Computed values

At the rev-vdW-DF2 level, CH3CH2CH2(ads) → CH3CHCH2(ads) + H(ads) on the Ru(0001) surface shows a stretched C-H bond length in the TS geometry (bond breaking) of 1.49 angstrom, an absolute value of the transition-state imaginary frequency, frozen slab of 834 cm^-1, a total net Bader charge of the adsorbed species in the TS geometry of -0.24 e and a change in forward activation energy on including zero-point energy of -0.11 eV.
According to r2SCAN ΔSCF on HSE06 geometries, an N atom (bonded to 1 Si at 1.89 Å and 3 Ga at 1.92 to 2.06 Å; 3.0 Å from the defect's centre; 0.3 Å into the GaN from the interface at the N face (000-1) of GaN) at interstitial H (charge +1; 2.5 Å into the GaN from the interface at the N face (000-1) of GaN) in a stack of GaN with SiO2 films on its polar faces (remark: atoms' shifts narrowly missed their lab check; one small model of the interface) has a N 1s CLS vs. the mean BE in the defect-free GaN interior of 1.23 eV.
At the r2SCAN+rVV10//rev-vdW-DF2 level, HCHO(a) → CH2(a) + O(a) on the Si-terminated (10-12) face of TaSi2 (remark: not checked against measurements; the surface itself rearranges) shows a surface reaction energy ΔE, each adsorbate in its own cell of -1.36 eV.
At the RPBE on r2SCAN geometries level, amorphous Ti42Si8N50 with one Ti atom replaced by Ag (arithmetic mean over sites) (remark: not checked against measurements; a learned potential made the glass) shows an E_sub with μ_Ag and μ_Ti set to the bulk elements of 3.53 eV.
At the r2SCAN level, an O atom (bonded to 2 In and 1 Ga; 3.82 Å from the defect) at interstitial H (charge -1; as a hydroxyl; nearest metals Zn at 2.3 Å, Zn at 2.6 Å, In at 2.9 Å, In at 3.0 Å and In at 3.3 Å) in low-density amorphous InGaZnO4 (5.24 g/cm³) (remark: such values missed their lab check; a learned potential made the glass; metals trap two of the electrons, and in HSE06 such forms are almost never as stable as charge +1) shows a ¹⁷O quadrupole coupling constant (C_Q) of 4.25 MHz and a quadrupole asymmetry parameter η of 0.67.
According to r2SCAN, LaCuPb (space group P63/mmc) has an a of 4.638 angstrom and a cell length c of 8.345 angstrom.
According to PBEsol on r2SCAN+rVV10 geometries, a (111) superlattice of perovskite SrTiO3 and SrHfO3 (1 and 3 cation planes in turn, stress-free, space group P21/c, pseudocubic axes a ≤ b ≤ c) (remark: this method missed its lab check) has a high-frequency dielectric constant along a of 4.82, an ε_∞ (E ∥ b) of 4.82 and an optical dielectric constant along the c axis of 4.82.
According to transition-state theory on ωB97M-V//PBE0-D3(BJ), the gas-phase reaction SiMe2Cl2 + H2O → SiMe2Cl(OH) + HCl (remark: not checked against measurements; the barrier from the reactants' complex may be much higher) has a log10 of the pseudo-first-order rate coefficient (s⁻¹) at 200 °C under 100 Pa of the co-reactant of -4.7, a log10 of the pseudo-first-order rate coefficient (s⁻¹) at 300 °C under 100 Pa of the co-reactant of -3.5 and a log10 of the pseudo-first-order rate coefficient (s⁻¹) at 400 °C under 100 Pa of the co-reactant of -2.6.
According to TASK on r2SCAN geometries, 4H-SiC (P63mc) with Al on 6.25% of the Si sites (3.0×10²¹ cm⁻³) (periodic array of neutral dopants, site beside 4 C (hexagonal), at the undoped r2SCAN lattice, site symmetry 3m, no spin-orbit coupling) (remark: not checked against measurements; another form is close in energy, and other methods may prefer it) has a Fermi level depth below the valence band maximum (undoped host, rigid-band approximation, same hole concentration) of 0.347 eV and a DOS(E_F) of the pristine host under equivalent rigid-band hole doping of 1.4e+22 per eV per cm³.
According to ωB97M-V/SMD//B3LYP-D4 with 12 explicit outer waters plus a DLPNO-CCSD(T) correction found without them, the aqueous equilibrium [Hf(HO2)(OH)3(H2O)2] ⇌ [Hf(O2)(OH)3(H2O)2]⁻ + H⁺ (ligand, in any protonation state: peroxide) (remark: the same calculation in ωB97M-V/SMD missed its lab check; the method's mean absolute error on like measurements is 1.9 log units) has a −log₁₀ K_a (T = 25 °C) of 4.8.
At the r2SCAN + one-dimensional multiphonon theory with HSE06 coupling level, interstitial W in wurtzite GaN (space group P63mc) (net spin 1 μB at charge +3 and 2 μB at charge +2, in a metastable form at charge +2) (remark: from an extrapolated curve; the repulsion is overstated; such values missed their lab check badly, and real capture can be far faster) shows a σ_p (direct multiphonon, 300 K, q = +2) of 6.4e-24 cm².
According to optB88-vdW//rev-vdW-DF2, TiI on the Si-terminated (021) facet of TiSi2 in the C49 structure (axis convention a < c < b) (remark: the same calculation in rev-vdW-DF2 missed its lab check) has an E_form (ref. Ti(s), HI(g), H2(g)) of -2.70 eV.
According to LAK on r2SCAN geometries, an O atom (bonded to 2 In and 2 Ga; 3.40 Å from the defect) at an O vacancy holding one H (charge -1; as H on metal; the missing O was bonded to 1 In and 3 Ga; nearest metals In at 2.0 Å, Ga at 2.1 Å, Ga at 2.2 Å, Ga at 2.4 Å and Ga at 3.2 Å) in amorphous In-Ga-O with In:Ga = 1:2 (remark: such values missed their lab check; a learned potential made the glass; metals trap two of the electrons, and in HSE06 such forms are almost never as stable as charge +1) has a ¹⁷O quadrupole coupling constant (C_Q) of 3.85 MHz.
At the r2SCAN level, N occupying the oxygen site in amorphous 1:3:2 In-Ga-Zn oxide (charge +1, as N bonded to an O, with O bonded to Ga at 1.96 Å, In at 2.19 Å, and N bonded to Ga at 1.92 Å, Ga at 1.93 Å, Zn at 1.95 Å) (remark: a learned potential made the glass) shows a d_O-N of 1.498 angstrom, a highest local vibrational mode frequency of the defect (harmonic, frozen host) of 838 cm^-1, a Bader charge of that O of -0.90 e and a Bader charge of that N of -0.94 e.
According to CCSD(T)//ωB97X-D3(BJ), the gas-phase EI fragmentation pathway CrO2Br2 + e⁻ → CrO2Br + Br⁺ + 2e⁻ (remark: not checked against measurements; some of this molecule's thresholds have a large triples correction; spin-contaminated) has a thermochemical threshold at 0 K of 14.55 eV.
At the ωB97M-V//ωB97X-D3(BJ) level, the gas-phase dissociation PFBr⁺ → PBr + F⁺ (remark: not checked against measurements) shows an energy of dissociation at 0 K of 13.79 eV.